Calculated properties

wurtzite AlN (P63mc), Ir on Al's site, charge +1, spin 1/2, about C1 symmetry, nucleus: Al with 4 N at 1.88 to 1.89 Å, 3.23 Å from the atom with the most spin
functional: HSE06
remark: the isotropic part lacks core polarization
²⁷Al Fermi contact coupling A$_{iso}$: 22.0 MHz
b(²⁷Al) = (A$_{∥}$ − A$_{iso}$)/2: 2.08 MHz